First-principles data

GGA-PBEsol gives SrAl2TiO6 (P4/mmm) a single-crystal elastic constant C13 of 98.49 GPa, a single-crystal elastic constant C33 of 381.1 GPa, a single-crystal elastic constant C44 of 119.4 GPa, a Poisson's ratio (Hill) of 0.234, an isotropic aggregate V$_P$ of 8.746 km/s and an aggregate shear-wave velocity V$_S$ of 5.153 km/s.
RPBE predicts that RbPb$_2$PBr$_2$ (P$\bar{6}$m2) has a single-crystal elastic constant C13 of 15.60 GPa, a single-crystal elastic constant C33 of 54.02 GPa, a single-crystal elastic constant C44 of 14.81 GPa, a Poisson's ratio (Hill) of 0.290, an isotropic aggregate V$_P$ of 2.749 km/s and an aggregate shear-wave velocity V$_S$ of 1.494 km/s.
GGA-PBE predicts that ScBN$_2$ (P4/mmm) has a single-crystal elastic constant C13 of 133.0 GPa, a single-crystal elastic constant C33 of 334.5 GPa and a single-crystal elastic constant C44 of 113.0 GPa.
PBE+D3 predicts that Al$_2$SeS (P$\bar{6}$m2) has a single-crystal elastic constant C13 of 12.06 GPa, a single-crystal elastic constant C33 of 43.36 GPa, a single-crystal elastic constant C44 of 8.98 GPa and a Poisson's ratio (Hill) of 0.262.
GGA-PBE gives SnSi$_5$C$_6$ (P31m) a single-crystal elastic constant C13 of 53.21 GPa, a single-crystal elastic constant C33 of 482.0 GPa, a single-crystal elastic constant C44 of 132.9 GPa, a Poisson's ratio (Hill) of 0.177, an empirically estimated Vickers hardness of 24.33 GPa and an isotropic aggregate V$_P$ of 10.07 km/s.
GGA-PBEsol gives TaWC (P3m1) a single-crystal elastic constant C13 of 194.8 GPa, a single-crystal elastic constant C33 of 550.3 GPa, a single-crystal elastic constant C44 of 163.4 GPa, a Poisson's ratio (Hill) of 0.257, an isotropic aggregate V$_P$ of 5.754 km/s and an aggregate shear-wave velocity V$_S$ of 3.290 km/s.
GGA-PBE gives Ga$_3$PAs$_2$ (P3m1) a single-crystal elastic constant C13 of 31.71 GPa, a single-crystal elastic constant C33 of 140.0 GPa, a single-crystal elastic constant C44 of 37.98 GPa, a Poisson's ratio (Hill) of 0.239, an empirically estimated Vickers hardness of 6.449 GPa and an isotropic aggregate V$_P$ of 5.159 km/s.
GGA-PBEsol predicts that Li$_2$TaNbO$_6$ (P4/m) has a single-crystal elastic constant C13 of 52.91 GPa, a single-crystal elastic constant C33 of 501.7 GPa, a single-crystal elastic constant C44 of 68.85 GPa, a Poisson's ratio (Hill) of 0.229, an isotropic aggregate V$_P$ of 7.192 km/s and an aggregate shear-wave velocity V$_S$ of 4.266 km/s.